First-principles data

At the ωB97X-D3(BJ) level, the transition state of the gas-phase ligand exchange NiCl2 + SiH3N(CH3)2 → Ni(N(CH3)2)Cl + SiH3Cl (triplet path) shows a length of the developing silicon–chlorine bond of 2.15 Å and a Mayer bond order of the developing silicon–chlorine bond of 0.86. At the ωB97X-D3(BJ) level, the transition state for the gas-phase protolysis reaction SiClI$_3$ + HI → SiI$_4$ + HCl (reaction path with spin multiplicity 1) shows a breaking Si–Cl bond length of 2.32 Å, a Si–Cl Mayer BO (bond being broken) of 0.70, a breaking H–I bond length of 2.04 Å, a H–I Mayer BO (bond being broken) of 0.33, a length of the developing silicon–iodine bond of 2.75 Å and a Mayer bond order of the developing silicon–iodine bond of 0.71. According to ωB97X-D3(BJ), the transition state for the gas-phase protolysis reaction SiCl(CH$_3$)$_3$ + PH$_3$ → CH$_3$Si(CH$_3$)$_2$PH$_2$ + HCl (singlet channel, step 2 out of 2) has a Si–Cl distance (bond broken in the reaction) of 3.56 Å, a Mayer bond index of the Si-Cl bond that the reaction cleaves of 0.07, a H–P distance (bond broken in the reaction) of 1.46 Å, a Mayer bond index of the H-P bond that the reaction cleaves of 0.78, a r_Si–P (bond formed during the reaction) of 2.29 Å and a Si–P Mayer BO (bond made in the reaction) of 0.83. According to ωB97X-V, the transition state of the gas-phase ligand exchange MoHCl4 + SiH4 → MoH2Cl3 + SiH3Cl (doublet path) has a length of the developing silicon–chlorine bond of 2.52 Å and a Mayer bond order of the developing silicon–chlorine bond of 0.44. According to B3LYP-D4/C-PCM, the transition state in the aqueous cleavage of the Si-Cl bond of Si(SiH3)3-Cl (a cluster model of silicon after a halogen's etch) by acid hydrolysis with H3O⁺ (6 further explicit waters, etchant at 1 mol/L, direct path with no adduct; at this point: Si-O forms, Si-Cl breaks and H transfer) has a Si–Cl(leaving group) distance of 2.655 Å, an abs(ν$_{imag}$) of 619 cm⁻¹, a r(Si–O, forming) of 1.852 Å and a bond angle between the attacking and departing groups of 178 degrees. At the ωB97X-D3(BJ) level, the reactant complex of the gas-phase ligand exchange Nb(CH3)3Cl2 + SiH3N(CH3)2 → Nb(N(CH3)2)(CH3)3Cl + SiH3Cl (singlet) shows a r_Si–Cl (bond formed during the reaction) of 3.05 Å and a Si–Cl Mayer BO (bond made in the reaction) of 0.08. At the ωB97X-D3(BJ) level, the first-order saddle point on the gas-phase ligand-exchange pathway from TiHCl$_3$ + SiH$_4$ to TiH$_2$Cl$_2$ + SiH$_3$Cl (reaction path with spin multiplicity 1) shows a length of the developing silicon–chlorine bond of 2.29 Å and a Mayer bond order of the developing silicon–chlorine bond of 0.69. According to ωB97X-D3(BJ), the transition state of the gas-phase protolysis SiCl(NH2)3 + NH3 → Si(NH2)4 + HCl (singlet path, step 2 of 2) has a Si–Cl distance (bond broken in the reaction) of 3.58 Å, a Mayer bond index of the Si-Cl bond that the reaction cleaves of 0.07, a H–N distance (bond broken in the reaction) of 1.41 Å, a Mayer bond index of the H-N bond that the reaction cleaves of 0.31, a r_Si–N (bond formed during the reaction) of 1.78 Å and a Si–N Mayer BO (bond made in the reaction) of 0.96. According to ωB97X-D3(BJ), the post-reactive complex for NiCl$_2$ + SiH$_2$I$_2$ → NiClI + SiH$_2$ClI (ligand exchange, gas phase) (spin multiplicity 3) has a r_Si–Cl (bond formed during the reaction) of 2.02 Å and a Si–Cl Mayer BO (bond made in the reaction) of 1.23. At the ωB97X-D3(BJ) level, the encounter complex of RuH$_2$(PF$_3$)$_3$ and SiH$_2$Cl$_2$ en route to the oxidative-addition product RuH$_2$(SiH$_2$Cl)Cl(PF$_3$)$_3$ in the gas phase (singlet state) shows a Si–Cl distance (bond broken in the reaction) of 2.05 Å, a Mayer bond index of the Si-Cl bond that the reaction cleaves of 1.15, a r_Ru–Si (bond formed during the reaction) of 2.40 Å, a Ru–Si Mayer BO (bond made in the reaction) of 0.72, a r_Ru–Cl (bond formed during the reaction) of 3.67 Å and a Ru–Cl Mayer BO (bond made in the reaction) of 0.00.